Simulation summary

Crystal  Space group  Case  Theory  Remark  Result
CrIr2Pd  R-3m  (11-20) surface, 4.0 Å film  PBEsol  -  surface formation energy 2.89 J m-2
Pd6InBi2  P-62m  -  r²SCAN  -  density of states within about 0.2 eV of the Fermi energy 0.188 states/eV per atom
tetragonal YSc$_{4}$  I4/mmm  (110) surface, 9.3 Å slab  rev-vdW-DF2  doubtful: it includes the strain energy of another functional's geometry  surface formation energy 1.18 J m-2
Ni3Sn-type Ni$_{3}$In  -  Al$_{In}$, 1 of 6 replaced  r²SCAN  -  density of states within about 0.4 eV of the Fermi energy 0.827 states/eV per atom; spin polarisation near the Fermi level -42.57 %; largest local magnetic moment (spin contribution) 0.313 μB
tetragonal NbSn$_{2}$  I4/mcm  (101) surface, 10.8 Å slab  PBEsol  -  surface formation energy 1.20 J m-2
monoclinic CuAl$_{7}$  Cm  Ge$_{Al}$ (next to 8 Al and 4 Cu), 1 of 42 replaced  LDA  -  density of states within about 0.4 eV of the Fermi energy 0.343 states/eV per atom
triclinic Cd$_{8}$S$_{4}$SeTe$_{3}$  P1  Se$_{S}$[0] (site 3 of 4), 32-atom simulation cell  r²SCAN  -  calculated max. energy gap near E$_{F}$ 0.629 eV; calculated energy separation between the highest filled and lowest empty states 0.629 eV
monoclinic InGa$_{3}$P$_{2}$As$_{2}$  Cm  (010) surface, 4.0 Å slab  HSE06@PBE  -  ionisation energy 5.78 eV